Q: What does DD-PBE0 on HSE06 geometries give for Mg on C's site next to Si on C's site in C (Fd-3m) (charge +1, spin 1/2, about Cs symmetry, nucleus: C with 3 C at 1.47 to 1.66 Å and 1 Mg at 1.82 Å, 2.97 Å from the atom with the most spin, mean of 2 alike) (remark: probably depends on the cell's size)?
A: The isotropic ¹³C hyperfine coupling constant is 6.67 MHz, the ¹³C anisotropic hyperfine parameter b (A∥ = a + 2b) is 5.42 MHz and the spin density integrated over the atom's Voronoi cell is 0.042 electrons.